DFT results

| Formula | Case | Theory | Remark | Result |
|---|---|---|---|---|
| P-substituted In₂O₃ (Ia-3, 6.25% of the In sublattice, dopant concentration 1.9×10²¹ cm⁻³) | periodic array of neutral dopants, site beside 6 O, at the undoped r2SCAN lattice, site symmetry 2, no spin-orbit coupling | r2SCAN | not checked against measurements; the host is distorted throughout the cell | shift of the valence band edge on doping (aligned at the host's cores) -0.181 eV; spectral weight kept by the valence band edge 51 %; share of the valence band edge on P 0.1 %; shift of the conduction band edge on doping (aligned at the host's cores) -0.247 eV; spectral weight kept by the conduction band edge 84 %; share of the conduction band edge on P 1.1 % |
| BAs (F-43m) with Ge on 1.56% of the B sites (5.7×10²⁰ cm⁻³) | periodic array of neutral dopants, at the undoped r2SCAN lattice, no spin-orbit coupling | LAK on r2SCAN geometries | not checked against measurements | shift of the valence band edge on doping (aligned at the host's cores) -0.018 eV; spectral weight kept by the valence band edge 99 %; share of the valence band edge on Ge 0.9 %; shift of the conduction band edge on doping (aligned at the host's cores) -0.068 eV; spectral weight kept by the conduction band edge 98 %; share of the conduction band edge on Ge 3.2 % |
| 2H-MoS₂ (P63/mmc) with a substitutional I_S density of 7.7×10²⁰ cm⁻³ (2.08% of the S sublattice) | bulk layered crystal, periodic array of neutral dopants, at the undoped r2SCAN+rVV10 lattice, no spin-orbit coupling | HSE06 on r2SCAN+rVV10 geometries | not checked against measurements; its carriers are neither clearly free nor bound | shift of the valence band edge on doping (aligned at the host's cores) -0.010 eV; spectral weight kept by the valence band edge 98 %; share of the valence band edge on I 0.2 %; shift of the conduction band edge on doping (aligned at the host's cores) -0.100 eV; spectral weight kept by the conduction band edge 80 %; share of the conduction band edge on I 2.1 % |
| Zn₂SnO₄ (P₄₁₂₂) with H replacing 6.25% of the O atoms, i.e. 3.1×10²¹ H atoms per cm³ | periodic array of neutral dopants, site beside 3 Zn and 1 Sn, at the undoped r2SCAN lattice, site symmetry 1, no spin-orbit coupling | TASK on r2SCAN geometries | not checked against measurements; its carriers are neither clearly free nor bound | shift of the valence band edge on doping (aligned at the host's cores) -0.051 eV; spectral weight kept by the valence band edge 81 %; share of the valence band edge on H 0.0 %; shift of the conduction band edge on doping (aligned at the host's cores) 0.348 eV; spectral weight kept by the conduction band edge 86 %; share of the conduction band edge on H 4.3 % |